{"formula": "ordered ZnS₀.₈Te₀.₂ (100) surface", "sg": "I4̄", "case": "t_film = 8.7 Å", "xc": "HSE", "computed smallest valence-to-conduction band gap at the same k-point [eV]": 2.789}